First-principles data

| crystal | system | method | remark | length of the new Si-F bond in the product [Å] | length of the new O-H bond in the product [Å] |
|---|---|---|---|---|---|
| NH2-terminated α-cristobalite SiO2(101) at 4.9 NH2 nm⁻² | etch step (*O)3SiF + HF(g) → (*O)2SiF2 + *OH (HF breaking the Si-O back bond), 1.63 nm² surface cell | r2SCAN+rVV10 | the surface is metastable, as it has a lower form | 1.59 | 0.96 |